{"compound": "tetragonal HfO2", "system": "nitrogen replacing oxygen", "method": "r2SCAN meta-GGA", "nearest-neighbor N-O distance (charge state +5) [Å]": 1.26, "N displacement from the ideal lattice site, charge state +5 [Å]": 1.30, "nearest-neighbor N-O distance (charge state +4) [Å]": 1.35, "N displacement from the ideal lattice site, charge state +4 [Å]": 0.32, "nearest-neighbor N-O distance (charge state +3) [Å]": 1.42, "N displacement from the ideal lattice site, charge state +3 [Å]": 1.49}
{"compound": "B2 AuCd", "space_group": "Pm-3m", "system": "r2SCAN structure", "method": "HSE06 + Boltzmann transport with a constant mean free path", "remark": "the same calculation in r2SCAN missed its lab check; the lattice has imaginary phonons at 295 K in one or more functionals; the mean Hall coefficient's sign depends on the scattering that is assumed", "Hall carrier density at 295 K from the absolute value of the average Hall coefficient [×10²² cm⁻³]": 13.1, "μ_H/λ at 295 K (mean free path λ in nm) [cm²/(V s)]": 0.510}
{"compound": "two-step ruthenium thermal ALD on a Ru(0001) substrate with a (p-cymene)Ru(TMM)–HCOOH pulse sequence", "system": "doses: 10 Pa for 2 s then 100 Pa for 10 s, with 5 s purges, cymene: p-cymene, tmm: trimethylenemethane", "method": "a mean-field microkinetic model on rev-vdW-DF2 (worse than guessing on published processes)", "remark": "this model missed its lab check; the model has no sink for the precursor's carbon, so any that stays limits growth; no sign that the precursor is stable; rests on which adsorbates are assumed to crowd each other; the precursor may go on decomposing, so the real window may end far lower; the film may be impure", "ALD process window, max. temperature (50–400 °C scanned) [°C]": 400}
{"compound": "amorphous SiO2 with 4.1 F/nm²", "system": "ligand transfer F* + HCl → Cl* + HF, which hands Cl to a top Si atom (originally bonded to 3 O and 1 F), 1.45 nm² cell", "method": "transition-state theory on rev-vdW-DF2//r2SCAN+rVV10", "remark": "r2SCAN+rVV10 missed its lab check on barriers; one patch of a glass that a learned potential made", "log10 of the rate per empty site in s⁻¹ for gas-phase reactant at 1 Torr crossing the barrier at 150 °C": -15.6, "log10 of the rate per empty site in s⁻¹ for gas-phase reactant at 1 Torr crossing the barrier at 250 °C": -12.1, "log10 of the rate per empty site in s⁻¹ for gas-phase reactant at 1 Torr crossing the barrier at 350 °C": -9.7, "base-10 logarithm of the forward rate constant in s⁻¹ at 150 °C, with the adsorbed state as the initial state": -8.9, "base-10 logarithm of the forward rate constant in s⁻¹ at 250 °C, with the adsorbed state as the initial state": -5.0, "base-10 logarithm of the forward rate constant in s⁻¹ at 350 °C, with the adsorbed state as the initial state": -2.3}